Calculated properties

At the DFT (r2SCAN) level, zinc diffusion along the (10-12)[1-210] symmetric tilt grain boundary in hexagonal close-packed ruthenium (remark: this method missed its lab check) shows an energy of the segregated solute minus that at its most stable site in bulk Ru of -0.56 eV.